DFT results

Formula  Space group  System  Functional  r2SCAN electron SBH in contact with GaN(10−10) using band edges from HSE06 [eV]  r2SCAN hole SBH in contact with GaN(10−10) using band edges from HSE06 [eV]
In2Sc6B  No. 225  partner: GaN(10-10), face: (1 1 1)  r²SCAN with HSE06's edges  1.31  1.89